Computed values

compound	symmetry	functional	remark	result
hexagonal Ta2Fe3Ir	No. 194	DFT-r2SCAN	metallic, and in good metals electrons carry most of the heat	B/G 2.42; P-wave velocity VP 4.80 km s⁻¹; transverse sound velocity 2.48 km s⁻¹; average sound speed v_avg 2.77 km s⁻¹; characteristic Debye temperature Θ 342 K; theoretical minimum κL 0.93 W/mK
tetragonal KRuRhAs2	No. 119	DFT-HSE06	-	computed energy band gap 0.0 eV